DFT-r2SCAN run on lanthanum aluminum fluoride LaAlF6 [Fm-3m] finished: computed energy gap = 7.24 eV
DFT-r2SCAN run on Ba-Ir-Cu-Ga compound BaIrCuGa2 [P4/mmm] finished: magnitude of the Cu quadrupole coupling constant = 66.8 MHz, Cu NQR frequency ν_NQR (highest line) = 33.4 MHz, principal component of the electric field gradient at the gallium site = -23.8 ×10²¹ V/m², Ga quadrupolar asymmetry parameter η_Q = 0.20, magnitude of the Ga quadrupole coupling constant = 98.6 MHz, Ga NQR frequency ν_NQR (highest line) = 49.6 MHz
r2SCAN+rVV10 run on BaSrAu [P3m1] finished: interband imaginary permittivity ε″ at 0.5 eV = 23, interband imaginary permittivity ε″ at 0.75 eV = 26, interband imaginary permittivity ε″ at 1 eV = 30, interband imaginary permittivity ε″ at 1.25 eV = 21, interband imaginary permittivity ε″ at 1.5 eV = 21, interband imaginary permittivity ε″ at 2 eV = 7.3
DFT-r2SCAN run on NbRuRhGa [I-4m2] finished: mean Bader charge on niobium atoms = 1.37 e, mean Bader charge on ruthenium atoms = -0.79 e, mean Bader charge on rhodium atoms = -0.87 e, mean Bader charge on gallium atoms = 0.28 e
DFT-r2SCAN run on Mg-Mn-Rh compound MgMn5Rh6 [Immm] finished: nearest-neighbour Mn–Rh distance = 2.61 Å, nearest-neighbour Mg–Rh distance = 2.65 Å
r2SCAN shifted to the HSE06 gap run on BaCaLaBiO6 [P42/nnm] finished: static refractive index n(0) = 2.02, electronic dielectric constant = 4.06, real part of the complex refractive index at 589 nm = 2.07, static electronic birefringence = 0.035, birefringence Δn at 589 nm = 0.038, Abbe number (ν_d) = 27
DFT-r2SCAN run on yttrium cobalt germanide Y2CoGe4 [Amm2] finished: modulus of rigidity = 55.5 GPa, Young modulus = 139 GPa, ν = 0.25, mass density = 6.53 g/cm3, K = 91.4 GPa, universal anisotropy index (5G_V/G_R + K_V/K_R − 6) = 0.13
r2SCAN+rVV10 shifted to the HSE06 gap run on Pa2ICl8 [C2/m] finished: static refractive index n(0) = 2.19, electronic dielectric constant = 4.79, real part of the complex refractive index at 589 nm = 1.85, static electronic birefringence = 0.791, birefringence Δn at 589 nm = 0.365, threshold energy for direct absorption of 1 per micrometer = 0.86 eV
r2SCAN+U shifted to the HSE06 gap run on manganese chromium oxide Mn15CrO32 [C2/m] finished: refractive index along the c axis at 589 nm = 2.54, refractive index n_b at 589 nm = 2.54, RI (589 nm, ⊥ bc plane) = 2.56
DFT-r2SCAN run on copper indium aluminum sulfide Cu2InAlS4 [I-42m] finished: Pugh ratio (K/G) = 2.55, longitudinal sound velocity v_L = 5.45 km s⁻¹, transverse acoustic velocity = 2.76 km s⁻¹, Debye sound velocity v_D = 3.10 km s⁻¹, θ_Debye = 342 K, minimal lattice thermal conductivity (k_min) = 0.84 W m⁻¹ K⁻¹
DFT-r2SCAN run on Mg-Hf-Pd compound Mg4HfPd5 [P4/mmm] finished: CIELAB lightness = 82, CIE a* = 1, b* coordinate in CIELAB colour space = 11, C* = 11
DFT-r2SCAN run on K2LaNpO6 [Fm-3m] finished: V/N = 17.0 Å3/atom
r2SCAN+U run on praseodymium iron oxide Pr3Fe5O12 [Ia-3d] finished: total magnetic moment μ_tot excluding 4f electrons = 5 μB per formula unit, magnetic polarization J with 4f moments omitted = 0.23 T
DFT-r2SCAN run on Hf-Ni-Rh-Al compound HfNiRhAl [F-43m] finished: Hf 5d partial density of states at the Fermi level per eV per Hf atom = 0.29, Ni 3d partial density of states at the Fermi level per eV per Ni atom = 0.33, Rh 4d partial density of states at the Fermi level per eV per Rh atom = 0.35, Al 3p partial density of states at the Fermi level per eV per Al atom = 0.17
r2SCAN+rVV10 run on cesium thorium bromide Cs2ThBr8 [C2/m] finished: Bader volume averaged over Cs sites = 39.1 Å3, Bader volume averaged over Th sites = 21.4 Å3, Bader volume averaged over Br sites = 41.1 Å3
DFT-r2SCAN run on La-Mg compound La5Mg [P4/mmm] finished: width of the hyperbolic region = 0.00 eV, mean ε2 over 800–2500 nm (interband only, no Drude term) = 43
DFT-r2SCAN run on RaBr2F8 [I-4] finished: distance to the convex hull = 0.0 meV per atom, cohesion energy = 2.87 eV per atom, mass density = 4.56 g/cm3, ΔH_f (incl. SOC) = -1.850 eV per atom
DFT-HSE06 run on actinium molybdenum nitride Ac3MoN5 [I4/mcm] finished: computed energy gap = 1.51 eV
DFT-r2SCAN run on Zn-Ga-Al compound Zn3Ga2Al [P6_3/mmc] finished: width of the hyperbolic region = 0.00 eV, mean ε2 over 800–2500 nm (interband only, no Drude term) = 119
DFT-r2SCAN run on Y-Pt-In compound Y2PtIn [P4/mmm] finished: elastic stiffness constant C11 = 125 GPa, elastic stiffness constant C12 = 57.4 GPa, elastic stiffness constant C13 = 67.0 GPa, elastic stiffness constant C33 = 91.1 GPa, elastic stiffness constant C44 = 40.4 GPa, elastic stiffness constant C66 = 35.3 GPa
DFT-r2SCAN run on sodium calcium iridium oxide NaCa3IrO6 [R-3c] finished: computed energy gap = 0.28 eV
DFT-r2SCAN run on sodium lithium vanadium sulfide NaLi2VS4 [I-42m] finished: nearest-neighbour V–S distance = 2.15 Å, nearest-neighbour Li–S distance = 2.46 Å, nearest-neighbour Na–S distance = 2.81 Å
r2SCAN+rVV10 run on Ba-Cd-Bi compound Ba2Cd3Bi4 [Cmce] finished: V/N = 31.5 Å3/atom
DFT-r2SCAN run on Pd-Pt-Zn compound Pd2Pt6Zn [P4_2/mnm] finished: magnitude of the Zn quadrupole coupling constant = 1.40 MHz, Zn NQR frequency ν_NQR (highest line) = 0.393 MHz